DFT results

crystal	case	method	remark	result
bilayer of α-In2Se3-type Ga2S3 (fourfold side down) with its upper layer shifted 5/6 of the cell's long diagonal from AbBcA AbBcA stacking	sites lettered from the bottom, anions in capitals, AbBcA BcCaB is at 1/3	r2SCAN+rVV10	not checked against measurements	energy relative to AbBcA BcCaB stacking 39.99 meV per unit cell; interlayer spacing between the facing atomic planes 3.454 Å; electrostatic potential step (vacuum above minus below) -3131.0 mV
bilayer of α-In2Se3-type In2S3 (fourfold side down) with its upper layer shifted 7/12 of the cell's long diagonal from AbBcA AbBcA stacking	sites lettered from the bottom, anions in capitals, AbBcA BcCaB is at 1/3	r2SCAN+rVV10	not checked against measurements; rough, as the gap is nearly or fully closed; a layer's own planes slip at some shifts, so it may keep its form only by symmetry	energy relative to AbBcA BcCaB stacking 6.63 meV per unit cell; interlayer spacing between the facing atomic planes 3.083 Å; electrostatic potential step (vacuum above minus below) -3168.7 mV
bilayer of α-In2Se3 (fourfold side down) in AbBcA CaAbC stacking	stacking listed bottom to top, anions in uppercase	rev-vdW-DF2	not checked against measurements; rough, as the gap is nearly or fully closed; a layer's own planes slip at some shifts, so it may keep its form only by symmetry; sensitive to the choice of valence shells	energy relative to AbBcA BcCaB stacking 13.73 meV per unit cell; interlayer spacing between the facing atomic planes 3.052 Å